DFT results

Crystal & Theory & Nearest surface Ir distance from adsorbate C [Å] & Adsorbate C–H bond length [Å] & r(C–C) within the adsorbate [Å] & Adsorbate C–F bond length [Å] \\
\hline
CHCF adsorbed on Ir(111) & rev-vdW-DF2 & 2.00 & 1.09 & 1.41 & 1.35 \\